First-principles data

monoclinic V₈MgO₂₀ (Pm)
functional: r2SCAN+U+rVV10
energy per unit area required to peel a layer from the bulk: 27.2 meV Å⁻²
layer exfoliation energy (ΔE_exf): 33 meV/atom
IE (monolayer): 7.04 eV
monolayer EA: 6.81 eV

hexagonal SiC (P6₃mc), As incorporated on the Si sublattice, Wyckoff position 2b at (1/3, 2/3, 0.31), growth conditions that minimize the defect formation energy
functional: r2SCAN with HSE06 band edges
remark: further charges may be stable
formation energy with the Fermi level at midgap: 1.55 eV

(001)-oriented tetragonal RhMgSr₂O₆ surface (I4/m), top layer Sr₂O₂, then MgRhO₄, from the bulk band edges
functional: HSE06 hybrid DFT
CBM depth below vacuum: 4.3 eV

orthorhombic Ga₄LaNaS₈ (Fddd), Zr incorporated on the La sublattice, Wyckoff position 8a (0.12, 0.12, 0.12)
functional: r2SCAN with HSE06 band edges
unpaired electron number in the q = +1 state: 0.00
unpaired electron number in the q = 0 state: 1

wurtzite MgSe (P63mc), As on Se's site, in the growth that favours it most
functional: r2SCAN+rVV10 with HSE06 band edges
defect formation energy at the valence band maximum (q = +3): -0.11 eV
defect formation energy at the valence band maximum (q = +2): 0.28 eV
defect formation energy at the valence band maximum (q = +1): 0.77 eV
defect formation energy at the valence band maximum (q = 0): 1.49 eV
defect formation energy at the valence band maximum (q = -1): 3.05 eV

monoclinic SnCdSbP (Cc), C incorporated on the P sublattice
functional: r2SCAN+rVV10 with HSE06 band edges
acceptor ionization energy (−/0): 0.02 eV
E_CBM - E(−/0): 0.57 eV

B3 BeSe, Be vacancy hopping, ion charge: 2, path: the easiest
functional: HSE06 on a learned potential's paths
activation barrier for hopping: 1.67 eV

zincblende SiGe, pair made of a Ge vacancy defect and Sb incorporated on the Si sublattice, modeled as an ordered alloy
functional: HSE06 hybrid DFT
remark: Sb_Si–v_Ge(-1) can rearrange into a lower defect; Sb_Si–v_Ge can rearrange into a lower defect; v_Ge(-1) can rearrange into a lower defect
complex binding energy (positive if bound) for Fermi level in the middle of the gap: 1.63 eV